When the reaction O-SiH2(SiH3)* + O3 → O-SiH(SiH3)(OOOH)* (oxidant's insertion; following O-H* + Si3H8 → O-SiH2(SiH3)* + SiH4; the grafted Si is bonded to one O of the surface) on α-cristobalite SiO2(101) with 4.9 single Si-OH groups per nm² (1.63 nm² surface cell) is calculated with transition-state theory on rev-vdW-DF2//r2SCAN+rVV10 (remark: not checked against measurements; one determinant describes ozone poorly), the log₁₀ of the first-order rate constant for reaction from the adsorbed state, in s⁻¹, at 300 °C is 11.4 and the log₁₀ of the first-order rate constant for reaction from the adsorbed state, in s⁻¹, at 400 °C is 11.5.

We ran DFT-r2SCAN on the Ca_Hf-Nb_Hf complex in monoclinic hafnium(IV) oxide (P21/c) (charge state -1) and found that its Q_O (Bader, single atom at r = 1.3 Å from the defect centre) is -1.22 e, its Q_O (Bader, single atom at r = 1.4 Å from the defect centre) is -1.19 e, its Q_O (Bader, single atom at r = 2.4 Å from the defect centre) is -1.24 e, its Q_O (Bader, single atom at r = 2.6 Å from the defect centre) is -1.28 e, its Q_O (Bader, single atom at r = 2.7 Å from the defect centre) is -1.34 e and its Q_O (Bader, single atom at r = 2.8 Å from the defect centre) is -1.34 e.